Computed values

crystal, system, functional, remark, result
"SiMe4 adsorbed on chlorinated rutile TiO2(110), with 2.6 terminal Cl and 2.6 bridging Cl per nm²", "coverage 0.87 per nm², intact", rev-vdW-DF2//r2SCAN+rVV10, "not checked against measurements; depends on the slab's thickness; at best metastable, as a reacted form is lower in r2SCAN+rVV10", adsorption energy (negative if bound) -0.53 eV
ZrCp(NMe₂)₃ on the bare (111) face of Al, 0.91 intact molecules per nm², r2SCAN+rVV10, "this method missed its lab check; partly dissociated, with a bond stretched by over 18%", adsorption energy (negative if bound) -1.18 eV
H2O adsorbed on Ir(111) precovered with 1.9 (EtCp) per nm², 1.61 nm² cell, r2SCAN+rVV10//rev-vdW-DF2, the same calculation in rev-vdW-DF2 missed its lab check on clean surfaces, adsorption energy (negative if bound) -0.57 eV
Sn(NMe2)4 adsorbed on bare GaN(10-10), 1.01 intact molecules per nm², rev-vdW-DF2//r2SCAN+rVV10, not checked against measurements, adsorption energy (negative if bound) -4.14 eV
"SiHCl3(ads) on NiSi2(111) (Si-term., 5.2 CH2CHCH2/nm² preadsorbed)", slab area 1.15 × 10⁻¹⁴ cm² per cell, RPBE//rev-vdW-DF2, the same calculation in rev-vdW-DF2 missed its lab check on clean surfaces; the surface itself rearranges; the layer has a lower arrangement that the search missed; the search may have missed a lower arrangement of the layer, adsorption energy (negative if bound) 0.18 eV; change in adsorption energy from the clean surface (positive if weaker) -0.05 eV
"Cl/NbSi2(10-12) (adatom, Si-terminated surface, preadsorbed Nb at 16.9 nm⁻²)", slab area 1.53 × 10⁻¹⁴ cm² per cell, rev-vdW-DF2, this method missed its lab check on clean surfaces; the surface itself rearranges; the layer rearranges into a lower form than its reference; an adsorbed state may be short-lived; the layer is metastable, adsorption energy (negative if bound) -4.99 eV; change in adsorption energy from the clean surface (positive if weaker) -1.26 eV
N2O adsorbed on Ru(0001) precovered with 0.6 cymene per nm², "1.59 nm² cell, cymene: p-cymene", optB88-vdW//rev-vdW-DF2, the same calculation in rev-vdW-DF2 missed its lab check on clean surfaces, adsorption energy (negative if bound) -1.31 eV
CH3 adsorbed on Si-terminated CoSi2(111) precovered with 0.7 iPr-dad per nm², "1.49 nm² cell, iPr-dad: 1,4-diisopropyl-1,4-diazabutadiene", RPBE//rev-vdW-DF2, the same calculation in rev-vdW-DF2 missed its lab check on clean surfaces, adsorption energy (negative if bound) -1.88 eV
"CO on the Si-terminated RhSi(011) surface (MnP type, axes b < a < c) with a precoverage of 15.2 Si per nm²", slab area 1.58 × 10⁻¹⁴ cm² per cell, rev-vdW-DF2, this method missed its lab check on clean surfaces; the surface itself rearranges, adsorption energy (negative if bound) -0.79 eV; change in adsorption energy from the clean surface (positive if weaker) 0.49 eV
SiHMe3 adsorbed on bare monoclinic HfO2(001), "coverage 0.95 per nm², intact", ωB97M-V//r2SCAN+rVV10, "not checked against measurements; the surface is metastable, as it has a lower form; at best metastable, as a reacted form is lower in r2SCAN+rVV10", adsorption energy (negative if bound) -1.05 eV
Rh(C2H4)2(acac) adsorbed on Rh(211) precovered with 1.7 acac per nm², "1.78 nm² cell, acac: acetylacetonate", RPBE//rev-vdW-DF2, the same calculation in rev-vdW-DF2 missed its lab check on clean surfaces, adsorption energy (negative if bound) 1.83 eV
CH3F adsorbed on Al/Cu-terminated θ-CuAl2(101), -, rev-vdW-DF2, this method missed its lab check, "adsorption energy (negative if bound) -0.21 eV; formation energy (against CH4(g), HF(g) and H2(g)) 0.90 eV"
MoH2Cp2 adsorbed on Mo(111), -, optB88-vdW//rev-vdW-DF2, "the same calculation in rev-vdW-DF2 missed its lab check; an adsorbate's ring lies on the surface, and has nearly left its metal; some starts fell apart, so it may be short-lived", "adsorption energy (negative if bound) -5.02 eV; formation energy (against Mo(s), CH4(g) and H2(g)) 6.76 eV"
"MoCl5 adsorbed on fluorinated rutile SnO2(110), with 4.7 terminal F and 4.7 bridging F per nm²", "coverage 0.78 per nm², intact", RPBE-D3//r2SCAN+rVV10, "not checked against measurements; the gap nearly closes, so it's sensitive to the cell and method; depends on the slab's thickness", adsorption energy (negative if bound) -0.93 eV
acetylacetone (enol) adsorbed on bare monoclinic ZrO2(001), 0.93 intact molecules per nm², r2SCAN+rVV10, "the surface is metastable, as it has a lower form; at best metastable, as a reacted form is lower in r2SCAN+rVV10; a bond of the surface opens", adsorption energy (negative if bound) -2.81 eV
CoCp(CO)2 adsorbed on Co/Si-terminated CoSi(100) precovered with 6.4 Cl per nm², slab area 1.56 × 10⁻¹⁴ cm² per cell, rev-vdW-DF2, "this method missed its lab check on clean surfaces; the surface itself rearranges; the layer rearranges into a higher form than its reference, and a lower one may exist", adsorption energy (negative if bound) -1.34 eV; change in adsorption energy from the clean surface (positive if weaker) 0.88 eV